DFT results

* Cd₂OSe (I4̄2d), carriers: holes: DFT-HSE06 hole mass in HSE06 without spin-orbit coupling, in the lightest direction 0.51 mₑ, hole mass in HSE06 without spin-orbit coupling, in the heaviest direction 4.03 mₑ, assured density-of-states mass of the holes in HSE06 without spin-orbit coupling 2.10 mₑ, complexity factor of the holes in HSE06 without spin-orbit coupling 2.7, assured complexity factor of the holes in HSE06 without spin-orbit coupling 2.7, least vertical distance from the holes' band to the next, near its edge, in HSE06 without spin-orbit coupling 0.27 eV